{"formula": "Cs2SrCdBr6", "sg": "I4/m", "xc": "hybrid DFT (HSE06)", "calculated lowest direct bandgap [eV]": 4.57}
{"formula": "Zn2MoO4(TeO3)", "sg": "P2_1", "xc": "r2SCAN with independent particles and HSE06's gap", "IPA optical dielectric constant": 4.00, "Abbe number": 26.8, "spread in the absorption edge across light polarizations [eV]": 0.09, "optical absorption coefficient α at 589 nm [per μm]": 0.00}
{"formula": "LuScPd2", "sg": "Fm-3m", "case": "wavelength: 633, thickness: 10", "xc": "PBEsol, from the optical spectrum", "intraband plasma energy ħω_p [eV]": 6.43}
{"formula": "NaThRuH6", "sg": "F-43m", "xc": "linear response in r2SCAN", "e-ph coupling parameter λ from the r²SCAN meta-GGA": 0.42}
{"formula": "SrHg2Al2", "sg": "I4/mmm", "xc": "DFT (r2SCAN)", "density ρ [g/cm³]": 7.71, "formation energy ΔEcp relative to the most competing phases [meV atom⁻¹]": -4, "atomisation energy per atom [eV/atom]": 2.34, "N(EF) [per eV per atom]": 0.34}
{"formula": "Tl5Se2I", "sg": "I4/mcm", "xc": "r2SCAN+rVV10", "cell volume per atom [Å3/atom]": 31.8}
{"formula": "defect chalcopyrite ZnGa2Te4", "case": "temperature: 300, bands: hse06, carriers: holes, doping: 19", "xc": "phonons at Γ and the response to a field (r2SCAN)", "static dielectric constant used in AMSET": 11.6, "effective polar optical phonon energy ħω_po [meV]": 24}
{"formula": "Tl2HgBr4", "sg": "P2_1", "xc": "r2SCAN+rVV10", "density ρ [g/cm³]": 6.52, "formation energy ΔEcp relative to the most competing phases [meV atom⁻¹]": 36, "atomisation energy per atom [eV/atom]": 2.39}